- ordered Hf0.5Zr0.5O2 [Pc, no. 7], complex formed by a carbon atom occupying an oxygen lattice site and a lanthanum atom occupying a hafnium lattice site, ordered phase of the alloy, minimum-energy defect configuration at each q: DFT-r2SCAN (remark: not checked against measurements) (+/-) level relative to the valence band maximum 2.36 eV, pressure dependence of the (+1/-1) level above E_V, d(E_T − E_V)/dP 1 meV/GPa, ∂(E_CBM − ε(+1/-1))/∂P 12 meV/GPa
- Mn interstitial in hydrogenated amorphous silicon carbonitride (a-SiCN:H, 39 at.% H), mean of per-cell minimum-energy sites: r2SCAN+rVV10 on r2SCAN geometries (remark: not checked against measurements; the glass is a bond-switching model) (2+/0) level relative to the valence band maximum 1.07 eV
- adatom of vanadium on free-standing monolayer 2H-WS2: r2SCAN+rVV10+SOC (remark: such values missed their lab check) acceptor ionization energy (0/-) 2.15 eV, (0/-) level's depth below the conduction band minimum -0.44 eV, absolute (0/-1) transition level (vacuum level = 0) -3.57 eV
- MgZnO2 [Pmc21], Ru on Mg's site, an ordered alloy: DD-RSH-CAM (remark: less sure for a partly filled d or f shell; the host's gap may be too wide) (3+/2+) level relative to the valence band maximum 1.20 eV, (3+/2+) level's depth below the conduction band minimum 4.54 eV, (2+/+) level relative to the valence band maximum 2.17 eV, (2+/+) level's depth below the conduction band minimum 3.56 eV, (+/0) level relative to the valence band maximum 4.03 eV, donor ionization energy (+/0) 1.70 eV
- ScAl7N8 [Cm], Ir on Sc's site, an ordered alloy: DD-RSH-CAM (remark: spin-orbit coupling matters here, and is left out; less sure for a partly filled d or f shell) (-/2-) level relative to the valence band maximum 5.01 eV, (-/2-) level's depth below the conduction band minimum 1.00 eV
- alpha-Al2O3 [R-3c, no. 167], niobium atom occupying an aluminum lattice site, net magnetization 1 μB (q = +1), 2 μB (q = 0): DFT-HSE06 (+/0) level relative to the valence band maximum 4.73 eV, donor ionization energy (+/0) 3.38 eV
- zinc-blende GaAs [F-43m], Si on Ga's site next to a vacancy of Ga, in its lowest form at each charge: DFT-HSE06 (remark: the spin is unsure) acceptor ionization energy (0/-) 0.30 eV, pressure dependence of the (0/-1) level above E_V, d(E_T − E_V)/dP -12 meV/GPa, ∂(E_CBM − ε(0/-1))/∂P 129 meV/GPa
- β-Si3N4, complex formed by a titanium atom occupying a silicon lattice site and a missing nitrogen atom, N site type: 3 × Si at mean 1.73 Å, spin polarization 0 μB at q = -1 and 1 μB at q = -2, metastable minimum used for q = -2: DFT-HSE06 (-/2-) level relative to the valence band maximum 4.17 eV, (-/2-) level's depth below the conduction band minimum 1.60 eV
- monoclinic yttrium aluminum nitride (YAl3N4) [Cm, no. 8], palladium atom occupying an yttrium lattice site, ordered phase of the alloy: r2SCAN with HSE06 band edges (remark: less sure for a partly filled d or f shell; the host's gap may be too narrow) (2+/+) level relative to the valence band maximum 0.60 eV, (2+/+) level's depth below the conduction band minimum 3.11 eV, (+/0) level relative to the valence band maximum 1.43 eV, donor ionization energy (+/0) 2.28 eV, acceptor ionization energy (0/-) 2.05 eV, (0/-) level's depth below the conduction band minimum 1.66 eV
- 4H-SiC, complex formed by a nitrogen atom occupying a carbon lattice site and a missing carbon atom, h and k C sites, moment 0 μB for q = +1 and 1 μB for q = 0, metastable structure for q = +1: HISS (remark: this method missed its lab check) (+/0) level relative to the valence band maximum 1.98 eV, donor ionization energy (+/0) 1.70 eV
- isolated Co atom dissolved in sp²-bonded a-BN, mean of per-cell minimum-energy sites: HSE06 on r2SCAN geometries (remark: not checked against measurements; the glass is a bond-switching model; the guest binds to a flaw of the glass in some cells; charge or spin leaves the guest in some cells) (+/-) level relative to the valence band maximum 1.55 eV
- cubic Sc2O3, nitrogen atom occupying an oxygen lattice site, net magnetization 1 μB (q = +2), 0 μB (q = +1): HISS (remark: this method missed its lab check) (2+/+) level relative to the valence band maximum 2.46 eV, (2+/+) level's depth below the conduction band minimum 4.19 eV